When InAl₇N₈ (P4/mmm) (ε_biax = +3% in the (001) plane, all other strains zero) is calculated with GGA-PBEsol (remark: doubtful), the electron effective mass is 0.46 m_e.
We ran GGA-PBE on CuCrOS (Pm) (remark: doubtful) and found that its electron effective mass is 1.38 m_e.
When wurtzite tin carbide is calculated with PW91, the electron effective mass is 0.08 m_e.
We ran vdW-DF-cx on Mo₂SSe₂Te (P2₁/m) (biaxial ε∥ = -1.2%, (001) plane) (remark: doubtful) and found that its electron effective mass is 0.61 m_e.
When InAl3O6 (R3) (+1.6% biaxial strain in the (0001) plane) is calculated with GGA-PBEsol, the electron effective mass is 0.34 m_e.
When Mo₂Se₃Te (P3m1) is calculated with r2SCAN+rVV10 (remark: doubtful), the electron effective mass is 0.55 m_e.
We ran DFT-LDA on zirconium germanate (ZrGeO₄) (Pmn2₁) (biaxial ε∥ = -1.5%, (100) plane) and found that its electron effective mass is 0.43 m_e.
We ran PBE+D3(BJ) on silica (SiO₂) (P6₂22) (+2.25% shear, axes [11̄00] and [112̄0]) and found that its electron effective mass is 0.53 m_e. Experimentally, SiO2 (amorphous) has an electron mass of 0.5 m_e (film, tunnelling effective mass, thermally grown thin oxide, Fowler-Nordheim tunnelling).
We ran DFT-LDA on PbAl₂HfO₆ (Imm2) and found that its electron effective mass is 0.98 m_e.
When BaSr₂Ti₃O₉ (P3̄m1) is calculated with GGA-PBE, the electron effective mass is 0.58 m_e.
We ran GGA-PBEsol on HfZr2TiO8 (Pm) (remark: doubtful) and found that its electron effective mass is 2.95 m_e.
When Sc₂In₂AlN₅ (C2/m) is calculated with GGA-PBEsol, the electron effective mass is 0.51 m_e.
We ran GGA-PBE on PbCdTe2 (P3m1) and found that its electron effective mass is 0.31 m_e.
When Mg₂ZnO₃ (I4/mmm) (biaxial ε∥ = +1.6%, (001) plane) is calculated with GGA-PBEsol, the electron effective mass is 0.28 m_e.
We ran GGA-PBE on Ag₂TaNbO₆ (R3) (biaxial ε∥ = +4.5%, (0001) plane) and found that its electron effective mass is 0.66 m_e.
When Mg₃ZnO₄ (R3̄m) is calculated with GGA-PBE, the electron effective mass is 0.33 m_e.